Simulation summary

| Compound | Space group | Case | Functional | Remark | Result |
|---|---|---|---|---|---|
| GaAl$_2$P$_2$As | I-4m2, no. 119 | +4.5% biaxial strain in the (001) plane, other dimensions held | Hartree-Fock | - | calculated minimum direct energy gap 7.677 eV |
| Cu$_2$CdGeS$_2$Se$_2$ | Fmm2, no. 42 | -1.2% biaxial strain in the (001) plane | PET-OMAD-S (machine-learned potential) | without LO-TO splitting | highest-frequency Γ mode without LO–TO splitting 336 cm⁻¹ |